DFT results

AgNa$_{4}$I$_{5}$ in R$\bar{3}$m | DFT (PBEsol) | hole effective mass m$_{h}$* harmonically averaged over directions: 0.964 m₀ | VRH shear modulus G: 9.38 GPa | isotropic Young's modulus in the Voigt–Reuss–Hill (VRH) scheme: 24.44 GPa | C11: 32.44 GPa | C12: 15.37 GPa
Ag$_{2}$Pd$_{3}$Sb in P2/m | DFT (PBEsol) | unit-cell edge length a: 4.203 Å | b-axis length: 3.746 Å | lattice parameter c: 6.530 Å | calculated density: 11.20 g/cc | nearest-neighbor distance averaged over all atoms: 2.755 Å | average distance between Ag and its 12 nearest neighbours: 2.851 Å
gamma-MnO2 in C2/m, (001) surface, 10.5 Å film | r2SCAN meta-GGA (remark: not the ground state) | ionization energy: 7.33 eV
LuCa$_{4}$B$_{3}$O$_{10}$ in Cm, Si at the B position (site 2 of 2), site fraction 1/6 | HSE06 hybrid DFT (remark: doubtful: the cell isn't fully relaxed) | energy of substitution: 2.34 eV
VW$_{3}$S$_{4}$Se$_{4}$ in Cm, neutral missing W atom (site 1 of 3), 24-site supercell | HSE06+D3(BJ) (remark: doubtful: the cells may be in different spin or electronic states, so their differences needn't come from the stated change) | N(E) within ~0.4 eV of E$_{F}$: 0.247 states/eV per atom
Ga$_{2}$In$_{2}$PAs$_{3}$ in P3m1, neutral Ga-on-P antisite defect, 32 atoms per supercell, pure elements as reference | PET-OMAD-S (machine-learned potential) | defect formation energy: 1.66 eV
CaZrO3 in Cmcm, (010) surface, 20.7 Å film | SevenNet-l3i5 (machine-learned potential) | surface energy: 1.35 J m-2
ZrHf$_{3}$N$_{4}$ in P6$_{3}$/mmc | r2SCAN meta-GGA | N(E) within ~0.4 eV of E$_{F}$: 0.238 states/eV per atom
Hf$_{3}$S$_{4}$Se$_{2}$, 2D slab | HSE06 hybrid DFT | ionization energy: 6.62 eV
Al$_{5}$N$_{2}$PSbAs in Cm | DFT (PBEsol) (remark: doubtful: the cell and its end members may not have kept one structure) | enthalpy of mixing ΔH$_{mix}$ from the Imm2 end members Al$_{5}$N$_{2}$PAs$_{2}$ and Al$_{5}$N$_{2}$PSb$_{2}$: 11.48 meV per atom
Zr$_{2}$Ni$_{2}$Ge$_{3}$ in Cmcm, (010) facet, film thickness 8.5 Å | DFT-LDA | calculated band-gap energy: 0.00 eV
Au$_{2}$NaK$_{2}$CsAs$_{2}$ in Pm | DFT (PBEsol) (remark: doubtful: the cell and its end members may not have kept one structure) | enthalpy of mixing ΔH$_{mix}$ from the Pm end members K$_{3}$NaAu$_{2}$As$_{2}$ and Cs$_{3}$NaAu$_{2}$As$_{2}$: 14.10 meV per atom
monoclinic V$_{6}$C$_{5}$ in C2/m, (110) facet, film thickness 8.4 Å | HSE06 hybrid DFT (remark: doubtful: it includes the strain energy of another functional's geometry) | surface energy: 3.10 J m-2
InZn$_{2}$AuLa in I$\bar{4}$m2 | r2SCAN meta-GGA | unit-cell edge length a: 4.399 Å | lattice parameter c: 11.07 Å | calculated density: 9.017 g/cc | nearest-neighbor distance averaged over all atoms: 2.720 Å | min. internuclear distance: 2.441 Å
In$_{5}$ZnCa in P4/mmm, Hg at the Zn position, site fraction 1/4 | DFT (PBEsol) | energy of substitution: 0.05 eV
orthorhombic IrV, (100) facet, film thickness 11.5 Å | HSE06 hybrid DFT (remark: doubtful: it includes the strain energy of another functional's geometry) | surface energy: 3.71 J m-2